Computed values

compound & space group & system & functional & result \\
\hline
monoclinic Pt$_{3}$S$_{8}$Sn & P2/m & - & HLE17 & hole mass (harmonic mean over directions) 1.681 m_e \\
Bi3Sb3S2Te7 & P1 & - & r²SCAN+D4 & hole mass (harmonic mean over directions) 0.403 m_e \\
SrAc2S2H4 & I4/mmm & - & DFT-PBEsol & hole mass (harmonic mean over directions) 0.409 m_e; shear modulus (Hill average) 40.14 GPa; Young's modulus (Hill average) 98.95 GPa; elastic constant C11 133.3 GPa; elastic constant C12 46.93 GPa \\
monoclinic AgCNO & P2$_{1}$/m & ultrathin sheet, 3 layers & vdW-DF-C09 & hole mass (harmonic mean over directions) 1.587 m_e \\